First-principles data

Task: estimate the optB88-vdW//rev-vdW-DF2 result for the reaction Ru(Me-amd)(CO)* → Ru(Me-amd)* + CO* on Ru(10-15) (Me-amd: N,N'-dimethylacetamidinate) (remark: this method puts whole depositions too far uphill).
Answer: energy of reaction with all species adsorbed separately -0.09 eV

Q: What does RPBE//r²SCAN+rVV10 give for the etch step *AlCl + *OH + HF(g) + HF(g) → *AlCl-F + HF(g) + H2O(g) (HF turning OH into H2O, with a second HF as the proton's relay) on chlorinated α-Al2O3(0001) surface with 5.1 terminal Cl/nm² and 5.1 bridging OH/nm² (1.37 nm² surface cell) (remark: not checked against measurements; includes a rearrangement after desorption; the product is barely a minimum)?
A: The energy required to desorb both gaseous products is -1.58 eV.

Task: estimate the ωB97X-D3(BJ) result for gaseous Mo(MeCp)⁺ (triplet, cation of: (methylcyclopentadienyl)molybdenum).
Answer: ZPVE 3.053 eV

Q: What does DFT-r2SCAN give for a pair of P atoms, each substituting for Cu, in Cu in No. 225 (108-atom host supercell) (remark: the two sharing one site, which wasn't tried, may be lower)?
A: The d(P–P) in the lowest-energy structure found is 3.71 Å.

Task: estimate the B2GP-PLYP-D3(BJ)//ωB97X-D3(BJ) result for the gas-phase dissociative electron attachment e⁻ + TiF4(NMe3) → TiF4⁻ + NMe3 (remark: not checked against measurements).
Answer: 0 K thermochemical limit for the reaction -0.59 eV

Q: What does DFT-r2SCAN give for an extra O atom in amorphous Ti37Al27C36 (in one cell, at the most stable site, with nearby atoms Al 1.78, Al 1.79, Ti 1.99 Å away) (remark: a learned potential made the glass)?
A: The vibrational frequency ν_min of O (lowest of 3 modes, fixed host) is 172 cm-1, the vibrational wavenumber of O in the frozen host (intermediate of three modes) is 569 cm-1 and the highest of the three normal-mode frequencies of oxygen in a rigid host is 616 cm-1.

Task: estimate the HSE06 (partly with r²SCAN force constants) + T-matrix and Boltzmann transport result for a Mg substitutional (MgC) in C in No. 227 (q = -2, n_def = 1 × 10²⁰ cm⁻³, no scattering by free carriers) (remark: the same calculation in r2SCAN missed its lab check on dopants that give free carriers; from a small supercell, whose images affect the defect strongly).
Answer: lattice thermal conductivity at 300 K with a boundary scattering length of 20 nm 61.8 W/mK, lattice thermal conductivity at 300 K with a boundary scattering length of 100 nm 161 W/mK and lattice thermal conductivity at 300 K with a boundary scattering length of 1000 nm 323 W/mK

Task: estimate the HSE06-D3(BJ)//r²SCAN+rVV10 with a ωB97M-V cluster correction result for the etch step (*N)2(*NH)SiF + HCl(g) + NH3(g) → (*N)2SiClF···*NH2 + NH3(g) (HCl adding across the Si-N back bond (to *NH), with NH3 as the proton's relay) on (0001)-oriented β-Si3N4 covered by NH2 and NH species at respective areal densities of 6.0 and 6.0 per nm² (1.50 nm² surface cell) (remark: r2SCAN+rVV10 missed its lab check on barriers; a higher saddle may lie on the way; the saddle covers only a later part of the step).
Answer: E_act (measured from the beginning of the reaction pathway) 2.57 eV and ΔE‡ measured from the separated reactants 1.38 eV

Task: estimate the TASK result for interstitial H near the interface of pseudomorphic Si on Si0.75Ge0.25(001) (1.3 Å into the Si from interface 1, bonded to 2 Si at charge +1, bonded to 1 Si at charge -1) (remark: one site in one model; the same calculation in HSE06 missed its lab check).
Answer: effective U for charge state 0 -0.10 eV

Q: What does DFT-r2SCAN give for a Ga atom (neighbours O at 1.81, 1.87 and 1.87 Å; H at 1.61 Å; nearest metal Zn at 3.03 Å; 1.61 Å from the defect) at an O vacancy holding one H (charge -1; as H on metal; the missing O was bonded to 2 Ga and 1 Zn; nearest metals Zn at 1.7 Å, Ga at 1.7 Å, Ga at 2.9 Å, Ga at 3.5 Å and In at 3.8 Å) in underdense amorphous InGaZnO4 of density 4.75 g/cm³ (remark: such values missed their lab check; a learned potential made the glass; metals trap two of the electrons, and in HSE06 such forms are almost never as stable as charge +1)?
A: The ⁷¹Ga quadrupolar coupling constant C_Q is 10.9 MHz and the electric-field-gradient (EFG) asymmetry η is 0.80.

Task: estimate the PBE0-D3(BJ) result for the gas-phase reaction Hf(CF3)Cl3 → HfCl3 + CF3 (remark: not checked against measurements).
Answer: ΔH_diss(298 K) of the bond 282.0 kJ mol⁻¹ and reaction entropy change at 298 K, 1 bar 170 J/(mol K)

Task: estimate the DFT-r2SCAN result for a Ga atom (bonded to 6 O; 2.55 Å from the defect) at interstitial H (charge -1; as a hydroxyl; nearest metals Ga at 2.3 Å, Ga at 2.5 Å, Ga at 2.6 Å, Ga at 2.9 Å and Ga at 3.2 Å) in amorphous-phase Ga2O3 (remark: such values missed their lab check; a learned potential made the glass; metals trap two of the electrons, and in HSE06 such forms are almost never as stable as charge +1; includes a lasting rearrangement of the glass).
Answer: ⁷¹Ga quadrupolar coupling constant C_Q -9.6 MHz and electric-field-gradient (EFG) asymmetry η 0.07